DFT results

| Formula | Space group | Method | Remark | E_mix (ref. KVF₂Cl₂ and KVH₂Cl₂, both P4/mmm) [meV/atom] |
|---|---|---|---|---|
| K2V2HF3Cl4 | Fmmm | DFT (r2SCAN) | doubtful: it includes the strain energy of another functional's geometry | 0.632 |